Simulation summary

We ran r2SCAN with HSE06 band edges on the AlGaAs$_{2}$(001)–HfSi interface (remark: this method failed a lab check: a barrier's change between two contacts on one III–V crystal; this method failed a lab check: a barrier's change between two nitrides or other such compounds on Si or Ge) and found that its n-type SBH is 0.981 eV and its p-type SBH is 0.758 eV.
We ran r2SCAN+rVV10 with HSE06 band edges on a film of YNiSb(100) on ScN(100) and found that its VBO (YNiSb relative to ScN) is 0.651 eV and its CBO (YNiSb relative to ScN) is 0.128 eV.
When a film of MgF$_{2}$(110) on Si(111), coincidence cell 3 is calculated with r2SCAN+rVV10 with HSE06 band edges, the VBO (MgF$_{2}$ relative to Si) is -6.41 eV and the CBO (MgF$_{2}$ relative to Si) is 2.11 eV.
We ran r2SCAN+rVV10 on Ca$_{2}$SnO$_{4}$(101)/SnO$_{2}$(110) and found that its separation work is 1.29 J/m^2, its smallest cross-interface atomic separation is 1.99 Å and its interface dipole is -1.39 eV.